When InGa₂As₂Sb (P3m1) is calculated with WC (remark: doubtful: it includes the strain energy of another functional's geometry), the E_form is -0.14 eV/atom.

When SrCaAsI (Pmm2) is calculated with PET-OMAD-S (machine-learned potential), the E_form is -1.16 eV/atom.

We ran optB86b-vdW on Fe3Co2Ni (P-3m1) (remark: doubtful: it includes the strain energy of another functional's geometry) and found that its E_form is 0.02 eV/atom.

We ran rVV10 on PdSb₂ (C2/c) (remark: doubtful: it includes the strain energy of another functional's geometry) and found that its E_form is -0.14 eV/atom.

We ran LAK on HfNbN2 (P-6m2) (remark: doubtful: it includes the strain energy of another functional's geometry) and found that its E_form is -1.36 eV/atom.

When SnWO₅ (Pmc2₁) is calculated with PBEsol, the E_form is -1.70 eV/atom.

When K₂PbGeO₄ (C2) is calculated with PBEsol, the E_form is -1.62 eV/atom.

When RbSrVO3 (Cmce) is calculated with PBE+U, the E_form is -2.45 eV/atom.

When PbSi₃Ge₄ (Pmm2) is calculated with r2SCAN, the E_form is 0.13 eV/atom.

When ZnGa₂ (P4/mmm) is calculated with PBE, the E_form is 0.03 eV/atom.

We ran PBEsol on W₂MoO₉ (P4/mmm) and found that its E_form is -2.11 eV/atom.

When Pb₃HfSnO₇ (I4mm) is calculated with MACE-MPA-0 (machine-learned potential), the E_form is -1.94 eV/atom.